Calculated properties

- α-cristobalite SiO2(101) with 4.9 single silanols per nm², band of the symmetric Hf-C stretch of CH bonded to two C and Hf (mixed with the skeletal bend at Hf bonded to five C and three O; one mode per cell) at the reacting site after the step O-Hf(C5H5)(NMe2)(OH)* + H2O → O-Hf(C5H5)(OH)2* + HNMe2 (earlier: HfCp(NMe2)3 binds at O-H and loses NMe2 as HNMe2, then H2O replaces the grafted group's NMe2 with OH, releasing HNMe2), 1.6 nm² cell: r²SCAN+rVV10 (remark: such values missed their lab check in r2SCAN+rVV10; the product may have lower forms; less sure, as it couples to atoms that were held) ν̃_harm 303 cm⁻¹, harmonic frequency of the deuterated isotopologue (D replacing H) 285 cm⁻¹